Computed values

Task: estimate the r²SCAN+rVV10 result for a free-standing (101) film of 6 cation layers cut from rutile (P42/mnm) GeO2 (2×1 cell, with 2 NH3 taken up on each face per 46 Å² cell) (remark: not checked against measurements).
Answer: mean cation Bader charge in cation layer 1 (counted from the surface, mean of both faces) 2.47 e, mean cation Bader charge in cation layer 2 (counted from the surface, mean of both faces) 2.59 e and mean cation Bader charge in cation layer 3 (counted from the surface, mean of both faces) 2.59 e